Computed values

crystal; space group; case; theory; remark; enthalpy of formation [eV per atom]; experiment
La1 Rh1 Sr1; Cmcm; -; GGA-PBEsol; -; -0.42; -
Co1 Mg2 Zn3; R-3m; -; GGA-PBEsol; -; -0.16; -
Al1 P1 Si1; P3m1; -; HSE; -; -0.43; -
Mo2 P1 Si1; Pmc2_1; SL with (m, n) = (1, 1); AM05; doubtful: it includes the strain energy of another functional's geometry; -0.51; -
Hf1 Se2 Ta1 Te2; Cm; -; vdW-DF3-opt1; doubtful: it includes the strain energy of another functional's geometry; -0.79; -
Cu1 O3 Sr2; Immm; -; r2SCAN+rVV10; doubtful: it includes the strain energy of another functional's geometry; -2.37; -
TaSbRh6; P4/mmm; 1 + 1 superlattice; OFR2; doubtful: it includes the strain energy of another functional's geometry; -0.44; -
LuScH2Br4; P-6m2; 1 + 1 superlattice; PET-OMAD-S+D3(BJ) (machine-learned potential); -; -1.60; -
SrNiRuSiGe; P-4m2; 2 + 2 superlattice; SevenNet-0 (machine-learned potential); -; -0.61; -
Ag2 Al1 In1 La1; P4/mmm; SL with (m, n) = (2, 2); PET-OMat-S (machine-learned potential); -; -0.33; -
As1 Mg1 P1 Si1; P-4; SL with (m, n) = (2, 2); r²SCAN; -; -0.47; -
Pd2Si; Fm-3m; -; r²SCAN; -; -0.62; Pd2Si (P-62m): formation enthalpy -240.2 kJ/mol
Co1 Ni1 Sc2 Zn2; Pmma; SL with (m, n) = (1, 1); GGA-PBEsol; -; -0.39; -
Cr4 Hf1 Ta1; F-43m; -; r²SCAN; -; 0.06; -
Cr1 Nb5; Cmmm; -; r²SCAN; -; 0.11; -
Nb6AlSb; Pm-3; 1 + 1 superlattice; HSE; doubtful: it includes the strain energy of another functional's geometry; -0.34; -
Cl1 H2 I3 Lu1 Y1; P3m1; SL with (m, n) = (1, 1); MACE-MPA-0+D3(BJ) (machine-learned potential); -; -1.63; -
Ca6SnGeO2; Pmma; 2 + 2 superlattice; HSE; -; -1.65; -
HfLi2Au2Hg; Cm; -; r²SCAN; -; -0.34; -
Al1 B1 Mn1; C2/m; -; RPA@r2SCAN; -; -0.30; -
Ca3 O1 Sn2 Sr3; P-3m1; SL with (m, n) = (2, 2); SOGGA; -; -1.04; -
Au1 In1; P6_3/mmc; -; WC; -; -0.14; Au1 In1 (phase not stated): formation enthalpy -10.8 kcal/mol (298.15 K)
At2 Sn1; -; nanosheet; r2SCAN+rVV10; -; -0.55; -
Co2 Fe1 Ru1 Sc8; P422; SL with (m, n) = (1, 1); GGA-PBEsol; -; -0.26; -